DFT results

r2SCAN ΔSCF on r2SCAN+rVV10 geometries run on bare, unpassivated (-111) surface of the monoclinic polymorph of HfO2, O atom (bonded to 2 H, and to Hf of the surface; donating an H bond to O) of intact adsorbed H2O, coverage 0.76 × 10¹⁴ cm⁻² (remark: not checked against measurements; at best metastable, as a reacted form is lower) finished: O 1s BE shift from O with 2 bonded H neighbors in H2O vapor = -1.69 eV, initial-state component of the O 1s binding energy shift with respect to O coordinated by 2 H atoms in gaseous H2O = 1.03 eV, final-state term of ΔBE(O 1s) vs. gas-phase H2O (reference O bonded to 2 H) = -2.72 eV
r2SCAN+rVV10 run on N2O adsorbed on Ge(100)-(2×1), with one H on each dimer atom, coverage 0.78 per nm², intact finished: surface deformation energy = 0.00 eV, distortion energy of the adsorbate, E_dist,ads = 0.00 eV, interaction energy of the deformed adsorbate and surface = -0.19 eV, nonlocal vdW term of the adsorption energy = -0.13 eV, change in zero-point energy upon adsorption = 0.01 eV, highest adsorbate harmonic frequency = 2337 cm⁻¹
harmonic transition-state theory on optB88-vdW//rev-vdW-DF2 run on surface reaction between N(CH3)2* and N2H4* giving HN(CH3)2* and NH2NH* on molybdenum (111) (remark: the same calculation in rev-vdW-DF2 missed its lab check on barriers) finished: log10(kf/s⁻¹) at 200 °C, per site at unit coverages = 10.4, log10(kf/s⁻¹) at 300 °C, per site at unit coverages = 10.8, log10(kf/s⁻¹) at 400 °C, per site at unit coverages = 11.2, log10 of the reverse reaction rate per site in s⁻¹ at unit coverages and 300 °C = 5.8
PBEsol ΔSCF on HSE06 geometries run on SiO2 on (001)-oriented Si0.75Ge0.25 strained to match the silicon lattice, O atom (bonded to 2 Si at 1.60 to 1.64 Å with an angle of 146°; 3.2 Å from the defect's centre; 0.8 Å into the amorphous SiO2 from the interface) at a Si dangling bond (backed by two Si and one Ge, a model of the Pb1 centre) (charge -1; 0.7 Å into the Si0.75Ge0.25 from the interface) in a stack (remark: atoms' shifts narrowly missed their lab check; one small model of the interface; the alloy is an ordered stand-in) finished: EB − ⟨EB⟩ for O 1s (average taken inside the amorphous SiO2 without the defect) = -1.25 eV, O 1s initial-state shift with respect to the average binding energy in the interior of the amorphous SiO2 without the defect = -0.51 eV, core-hole screening part of the oxygen 1s XPS peak shift from the mean position inside the defect-free amorphous SiO2 layer = -0.74 eV
PBEsol on r2SCAN+rVV10 geometries run on (111)-oriented polar orthorhombic Hf0.5Zr0.5O2 (space group Pca2_1) between short-circuited (0001)-oriented ruthenium electrodes, 6 cation planes thick, ordered alloy, hcp Ru strained to fit the film, abrupt single-domain model, polarization counted from cubic fluorite, with Ta in place of all the outermost cations and 1/2 O added for each outermost cation at its top interface, polarized toward the top interface (remark: the same calculation in HSE06 missed its lab check; the film became distorted at an interface) finished: electron barrier height for polarization directed away from the interface = 1.46 eV, n-type SBH (polarization into the interface) = 1.10 eV, hole barrier height for polarization directed away from the interface = 2.54 eV, depth of the valence-band maximum below the electrode Fermi level (P toward the interface) = 2.90 eV
rev-vdW-DF2//r2SCAN+rVV10 run on RuAl(110) with 1.0 Cl per nm² on its terrace, etch step *AlCl + *Cl → AlCl2(g) (the Al is an adatom, and takes Cl from the terrace), 1.00 nm² cell (remark: not checked against measurements; its electronic state is in doubt; r2SCAN+rVV10's magnetism here may be an artefact; the open-shell product is less sure) finished: net reaction energy after product desorption = 3.68 eV, product desorption energy = 3.41 eV
r2SCAN+rVV10 run on amorphous Si3N4 with surface densities of 4.3 NH2 and 4.3 NH per nm², reaction [C2H3O2]* + MoO2Cl2 → Cl* + [C2H3O2]MoO2Cl at a full inhibitor layer of acetic acid (bound by AcOH + NH2* → C2H3O2* + NH3; 4.3 per nm²), 1.16 nm² of surface per supercell (remark: not checked against measurements; from a constrained structure, not a true saddle; its edge-sharing tetrahedra may be unusually reactive; one patch of a glass that a learned potential made; the slab has a lower form) finished: energy of the transition state with respect to the separated reactants = 0.88 eV, ETS − EIS, with the adsorbed state as initial state (IS) = 1.89 eV
r2SCAN meta-GGA run on In-Zn-O in the amorphous phase (In:Zn at. ratio 2:1), In atom (bonded to 5 O; 3.54 Å from the defect) at interstitial H (charge -1; as a hydroxyl; nearest metals Zn at 2.6 Å, In at 2.7 Å, In at 2.8 Å, Zn at 2.9 Å and In at 3.1 Å) (remark: not checked against measurements; a learned potential made the glass; it may ionize in a larger cell; metals trap two of the electrons, and in HSE06 such forms are almost never as stable as charge +1; without the cell's charged background, about 0.2 eV higher per unit of positive charge; with the core hole its sign may differ) finished: initial-state In 1s binding energy relative to the average for indium in the defect-free film = -0.14 eV, change in the atom's initial-state In 1s binding energy on introducing the defect = -0.17 eV
RPBE//r2SCAN+rVV10 run on Si(100)-(2×1) surface with every surface dimer terminated by one H per atom, etch step (*Si)2(*SiH)CH + H2O2(g) → (*Si)2CH(OH) + *SiH(OH) (H2O2 breaking the C-Si dimer bond; C in place of the reacting Si atom), periodic surface cell, 1.18 nm² in area (remark: not checked against measurements) finished: energy of the product relative to the separated reactants = -3.22 eV
PBEsol on r2SCAN geometries run on osmium [P63/mmc, hexagonal], substitutional Li solute on the Os site at the (0001) deformation fault (I2) (remark: not checked against measurements; the reference site may not be converged) finished: ΔE_seg (site adjacent to the fault plane, nearest position, negative = segregation favored) = -0.385 eV
r2SCAN+rVV10 run on clean Cu(111) surface after uptake of 9.1 I atoms/nm², periodic surface cell, 0.66 nm² in area (remark: a rebuilt layer, which a real surface needn't reach; this method missed its lab check on level shifts) finished: φ = 6.37 eV, change in work function from the unmodified surface = 1.42 eV
r2SCAN meta-GGA run on Ba3Ga2Al3 [P63/mmc, hexagonal], r²SCAN geometry finished: product of bulk resistivity and electron mean free path for current along a, with constant mean free path = 32.1 ×10⁻¹⁶ Ω m², ρ₀λ product along c (constant mean free path approximation) = 28.8 ×10⁻¹⁶ Ω m², ρ×λ figure of merit (constant mean free path, from the isotropic average of the conductivity tensor) = 30.9 ×10⁻¹⁶ Ω m²